First-principles data

crystal, symmetry, method, result
AlCd₂AgTe₄, "I-42m, tetragonal", r²SCAN+rVV10, electric field gradient Vzz at Ag 3.50 ×10²¹ V/m²; quadrupole asymmetry parameter for silver 0.00; electric field gradient Vzz at Cd -0.69 ×10²¹ V/m²; quadrupole asymmetry parameter for cadmium 0.00; electric field gradient Vzz at Al 0.072 ×10²¹ V/m²; quadrupole asymmetry parameter for aluminum 0.00
AuCuSe₃S, "P2₁/m, monoclinic", r2SCAN, electric field gradient Vzz at Cu -2.44 ×10²¹ V/m²; quadrupole asymmetry parameter for copper 0.15; Cu NQCC (absolute value) 13.0 MHz; highest Cu NQR frequency 6.53 MHz; electric field gradient Vzz at S -14.2 ×10²¹ V/m²; quadrupole asymmetry parameter for sulfur 0.37
NH₄Fe(HCO₂)Cl₂, "C2/c, monoclinic", r²SCAN+U+rVV10, electric field gradient Vzz at C 4.37 ×10²¹ V/m²; quadrupole asymmetry parameter for carbon 0.68; electric field gradient Vzz at O -11.3 ×10²¹ V/m²; quadrupole asymmetry parameter for oxygen 0.74; O NQCC (absolute value) 7.00 MHz; highest O NQR frequency 1.93 MHz
Ni₄Ti₂ZrAs₄, "Pm, monoclinic", r2SCAN, electric field gradient Vzz at Zr -3.19 ×10²¹ V/m²; quadrupole asymmetry parameter for zirconium 0.12; Zr NQCC (absolute value) 13.6 MHz; highest Zr NQR frequency 4.06 MHz
C₂₀H₁₁ClN₂O₃, "P-1, triclinic", r²SCAN+rVV10, electric field gradient Vzz at Cl 34.2 ×10²¹ V/m²; quadrupole asymmetry parameter for chlorine 0.13; Cl NQCC (absolute value) 67.6 MHz; highest Cl NQR frequency 33.9 MHz
ThSrAs₂, "R-3m, rhombohedral", r²SCAN+rVV10, electric field gradient Vzz at Sr -1.44 ×10²¹ V/m²; quadrupole asymmetry parameter for strontium 0.00; Sr NQCC (absolute value) 10.6 MHz; highest Sr NQR frequency 1.77 MHz; electric field gradient Vzz at Th 6.28 ×10²¹ V/m²; quadrupole asymmetry parameter for thorium 0.00
NpRh3H, Pm-3m, r2SCAN, electric field gradient Vzz at Rh -3.75 ×10²¹ V/m²; quadrupole asymmetry parameter for rhodium 0.00; electric field gradient Vzz at H -0.02 ×10²¹ V/m²
Gd₂CaK₇B₁₅O₃₀, "R32, rhombohedral", r2SCAN, electric field gradient Vzz at Ca -3.49 ×10²¹ V/m²; quadrupole asymmetry parameter for calcium 0.00; Ca NQCC (absolute value) 3.44 MHz; highest Ca NQR frequency 0.738 MHz; electric field gradient Vzz at Gd -4.23 ×10²¹ V/m²; quadrupole asymmetry parameter for gadolinium 0.00
C₁₄H₁₃N₄O₆V, "P-1, triclinic", r²SCAN+rVV10, electric field gradient Vzz at V -4.59 ×10²¹ V/m²; quadrupole asymmetry parameter for vanadium 0.46; V NQCC (absolute value) 5.77 MHz; highest V NQR frequency 1.21 MHz
CsPbMnCl6, P1, r²SCAN+U+rVV10, electric field gradient Vzz at Cs -2.39 ×10²¹ V/m²; quadrupole asymmetry parameter for cesium 0.63; Cs NQCC (absolute value) 0.198 MHz; highest Cs NQR frequency 0.041 MHz; electric field gradient Vzz at Pb 17.3 ×10²¹ V/m²; quadrupole asymmetry parameter for lead 0.50
Ga₂RhNiY, "P4/nmm, tetragonal", r2SCAN, electric field gradient Vzz at Y -1.09 ×10²¹ V/m²; quadrupole asymmetry parameter for yttrium 0.00; electric field gradient Vzz at Rh 8.69 ×10²¹ V/m²; quadrupole asymmetry parameter for rhodium 0.00
Fe₈Mn, "I4/mmm, tetragonal", r2SCAN, electric field gradient Vzz at Mn -1.04 ×10²¹ V/m²; quadrupole asymmetry parameter for manganese 0.00; Mn NQCC (absolute value) 8.27 MHz; highest Mn NQR frequency 2.48 MHz
Mg₁₀SrBa, "Pmmm, orthorhombic", r2SCAN, electric field gradient Vzz at Ba -0.76 ×10²¹ V/m²; quadrupole asymmetry parameter for barium 0.40; Ba NQCC (absolute value) 4.34 MHz; highest Ba NQR frequency 2.23 MHz; electric field gradient Vzz at Sr 0.88 ×10²¹ V/m²; quadrupole asymmetry parameter for strontium 0.05
Tl₂LiSbS₄, "I-4, tetragonal", r²SCAN+rVV10, electric field gradient Vzz at Li 0.133 ×10²¹ V/m²; quadrupole asymmetry parameter for lithium 0.00; Li NQCC (absolute value) 0.128 MHz; highest Li NQR frequency 0.064 MHz; electric field gradient Vzz at Sb 2.35 ×10²¹ V/m²; quadrupole asymmetry parameter for antimony 0.00
Cu6SnO8, Fm-3m, r²SCAN+U, electric field gradient Vzz at Cu -2.83 ×10²¹ V/m²; quadrupole asymmetry parameter for copper 0.52; Cu NQCC (absolute value) 15.0 MHz; highest Cu NQR frequency 7.85 MHz; electric field gradient Vzz at Sn 0.058 ×10²¹ V/m²; quadrupole asymmetry parameter for tin 0.00
Al₂Ga₃La₃, "Cmcm, orthorhombic", r2SCAN, electric field gradient Vzz at Al 0.55 ×10²¹ V/m²; quadrupole asymmetry parameter for aluminum 0.05; Al NQCC (absolute value) 1.96 MHz; highest Al NQR frequency 0.587 MHz
C8H8BiCl3N4, P-1, r²SCAN+rVV10, electric field gradient Vzz at Bi 19.9 ×10²¹ V/m²; quadrupole asymmetry parameter for bismuth 0.35; Bi NQCC (absolute value) 203 MHz; highest Bi NQR frequency 33.4 MHz
CsSeCN, Pnma, r²SCAN+rVV10, electric field gradient Vzz at N -5.51 ×10²¹ V/m²; quadrupole asymmetry parameter for nitrogen 0.05; N NQCC (absolute value) 2.72 MHz; highest N NQR frequency 2.08 MHz; electric field gradient Vzz at Se 56.3 ×10²¹ V/m²; quadrupole asymmetry parameter for selenium 0.05
Al₂Eu₂CaGe₄, "C2/m, monoclinic", r2SCAN, electric field gradient Vzz at Ca 0.68 ×10²¹ V/m²; quadrupole asymmetry parameter for calcium 0.17; Ca NQCC (absolute value) 0.675 MHz; highest Ca NQR frequency 0.144 MHz; electric field gradient Vzz at Eu -5.45 ×10²¹ V/m²; quadrupole asymmetry parameter for europium 0.67
Rb2Bi(IO3)5, Aem2, r2SCAN, electric field gradient Vzz at Bi 10.9 ×10²¹ V/m²; quadrupole asymmetry parameter for bismuth 0.63; Bi NQCC (absolute value) 111 MHz; highest Bi NQR frequency 18.0 MHz
Ca3YV4O12, Pm, r²SCAN+U, electric field gradient Vzz at Y -5.81 ×10²¹ V/m²; quadrupole asymmetry parameter for yttrium 0.05
K₄HCl₃, "Cmmm, orthorhombic", r²SCAN+rVV10, electric field gradient Vzz at H -0.007 ×10²¹ V/m²; quadrupole asymmetry parameter for hydrogen 0.24; H NQCC (absolute value) 0.0005 MHz; highest H NQR frequency 0.0004 MHz
GaPd₆Ba₂B, "R-3m, rhombohedral", r2SCAN, electric field gradient Vzz at Ba -2.95 ×10²¹ V/m²; quadrupole asymmetry parameter for barium 0.00; Ba NQCC (absolute value) 16.8 MHz; highest Ba NQR frequency 8.41 MHz; electric field gradient Vzz at Pd -7.51 ×10²¹ V/m²; quadrupole asymmetry parameter for palladium 0.25
Pt9Zn2Sb, P4/mmm, r2SCAN, electric field gradient Vzz at Zn -0.15 ×10²¹ V/m²; quadrupole asymmetry parameter for zinc 0.00; Zn NQCC (absolute value) 0.440 MHz; highest Zn NQR frequency 0.132 MHz; electric field gradient Vzz at Sb 6.68 ×10²¹ V/m²; quadrupole asymmetry parameter for antimony 0.00